r2SCAN predicts that GdCu2ScO2Se2 (P4mm) has an occupation n_5d per Gd atom of 1.4, an occupied Gd 5d band centre relative to the VBM of -4.63 eV, an occupation n_4f per Gd atom of 7.1, an occupied Gd 4f band centre relative to the VBM of -4.77 eV, an occupation n_3d per Cu atom of 9.8 and an occupied Cu 3d band centre relative to the VBM of -2.17 eV.
r2SCAN predicts that the La-Zn-In-Ga compound La₂Zn₂InGa (P3m1) has a Re(ε) at 633 nm of 0.52 and an imaginary part of the dielectric constant at a wavelength of 633 nm of 21.
r2SCAN predicts that Nb₂Co₃Ge (niobium cobalt germanide) (P6₃/mmc) has a CIELAB lightness L* of 79, a redness (a*) of 1, a CIE 1976 b* coordinate of 2 and a chroma in the CIE L*a*b* colour space of 2.
r2SCAN shifted to the HSE06 gap predicts that CaOSrTe (P4/nmm) has a computed offset of the absorption onset above the band gap of 0.35 eV, a lowest photon energy with direct absorption coefficient α_dir ≥ 10 μm⁻¹ of 3.66 eV, a 589 nm absorption coefficient due to k-conserving transitions of 0.00 per μm and a photovoltaic efficiency limit of a 0.5 μm film from direct optical transitions of 4.3 %.
r2SCAN+rVV10 gives RbK₂BiCl₆ (rubidium potassium bismuth chloride) (R3) an E_above_hull of 45 meV atom⁻¹, a cohesive energy Ec of 3.19 eV per atom, a ρ of 2.86 g/cm3 and an E_form (SOC) of -1.839 eV per atom.
r2SCAN predicts that the Co-Ni-Al compound Co₄Ni₁₅Al (P4/mmm) has a plasma frequency of 5.04 eV, a vF,rms of 3.34 ×10⁵ m/s, a figure of merit ρ0λ of 9.33 ×10⁻¹⁶ Ω m², a lowest plasma frequency ωp of 4.37 eV, a maximum Drude plasma frequency of 5.34 eV and a ρλ along the most favorable axis of 7.88 ×10⁻¹⁶ Ω m².
HSE06 predicts that Rb₂NiMnBr₆ (rubidium nickel manganese bromide) (Fm-3m) has a computed energy gap of 2.59 eV.
r2SCAN predicts that the Y-Rh-In compound Y₅Rh₂In₄ (Pbam) has a principal component of the electric field gradient at the rhodium site of 12.4 ×10²¹ V/m² and a (Vxx − Vyy)/Vzz at the Rh site of 0.82.